First-principles data

optB88-vdW//rev-vdW-DF2 predicts that the reaction Mo(N(CH3)2)4(g) + 32/13 BH3(g) → Mo(s) + 32/13 BH2N(CH3)2(g) + 8/13 HN(CH3)2(g) + 6/13 N2(g) + 24/13 CH4(g) (remark: this method missed its lab check, putting depositions too far uphill) has an electronic energy of reaction of -6.46 eV, a free energy of reaction, ΔG_r, at 200 °C and a partial pressure of 1 bar for each gas of -7.48 eV, a free energy of reaction, ΔG_r, at 300 °C and a partial pressure of 1 bar for each gas of -7.72 eV and a free energy of reaction, ΔG_r, at 400 °C and a partial pressure of 1 bar for each gas of -7.96 eV.